{"compound": "Al7Au2Sr3", "space_group": "R-3m", "method": "PET-OMat-S (machine-learned potential)", "lowest optical phonon frequency at Γ (imaginary shown as negative) [cm⁻¹]": 62.65}
{"compound": "Au2Ba3Ge4", "space_group": "C2/m", "method": "PBEsol", "lowest optical phonon frequency at Γ (imaginary shown as negative) [cm⁻¹]": 46.83}
{"compound": "AlFeGe", "space_group": "P4/nmm", "method": "PET-OMat-S (machine-learned potential)", "lowest optical phonon frequency at Γ (imaginary shown as negative) [cm⁻¹]": 149.9}
{"compound": "Ba6N2P", "space_group": "C2/m", "method": "PBEsol", "remark": "doubtful: it relaxed to a cell whose proportions differ from the given one's by over 8%", "lowest optical phonon frequency at Γ (imaginary shown as negative) [cm⁻¹]": 35.40}
{"compound": "YHBrI", "space_group": "P63mc", "method": "rVV10", "lowest optical phonon frequency at Γ (imaginary shown as negative) [cm⁻¹]": 18.39}
{"compound": "Ag2CaZn2", "space_group": "I4/mmm", "method": "PET-MAD-S 1.6 (machine-learned potential)", "lowest optical phonon frequency at Γ (imaginary shown as negative) [cm⁻¹]": 88.73}
{"compound": "BiCsSr", "space_group": "P4/nmm", "method": "MACE-MPA-0+D3(BJ) (machine-learned potential)", "lowest optical phonon frequency at Γ (imaginary shown as negative) [cm⁻¹]": 38.96}
{"compound": "IO2PbSb", "space_group": "Cmcm", "method": "PBEsol", "lowest optical phonon frequency at Γ (imaginary shown as negative) [cm⁻¹]": 57.48, "orientationally averaged electronic relative permittivity εr,∞": 7.289, "long-wavelength refractive index n∞ averaged over polarisation directions": 2.700}